First-principles data

When gaseous TaCl3(OH)⁺ (singlet, cation of: trichloro(hydroxo)tantalum) is calculated with ωB97X-D3(BJ), the zero-point energy is 0.469 eV, the lowest harmonic wavenumber is 122 cm-1 and the highest harmonic wavenumber is 3860 cm-1.

We ran ωB97X-D3(BJ) on gaseous BF2Cl⁺ (doublet, cation of: chlorodifluoroborane) and found that its zero-point energy is 0.278 eV.

We ran ωB97X-D3(BJ) on gaseous Zr(OMe)4(NH3) (name: amminetetramethoxozirconium) and found that its zero-point energy is 5.541 eV.

We ran ωB97X-D3(BJ) on gaseous GeH3I⁺ (doublet, cation of: iodogermane) and found that its zero-point energy is 0.642 eV, its lowest harmonic wavenumber is 191 cm-1 and its highest harmonic wavenumber is 2284 cm-1.

We ran ωB97X-D3(BJ) on gaseous OsO2Cl2⁺ (doublet, cation of: dichlorodioxoosmium) and found that its zero-point energy is 0.263 eV, its lowest harmonic wavenumber is 138 cm-1 and its highest harmonic wavenumber is 1121 cm-1.

We ran ωB97X-D3(BJ) on gaseous WOCl4(C2H4)⁻ (doublet, anion of: tetrachloro(ethylene)oxotungsten) and found that its zero-point energy is 1.685 eV.

When gaseous Ti(NH2)3(NMe2)⁺ (doublet, cation of: triamido(dimethylamido)titanium) is calculated with ωB97X-D3(BJ), the zero-point energy is 4.234 eV.

We ran ωB97X-D3(BJ) on gaseous BH(NMe2)2⁺ (doublet, cation of: bis(dimethylamino)borane) and found that its zero-point energy is 4.869 eV.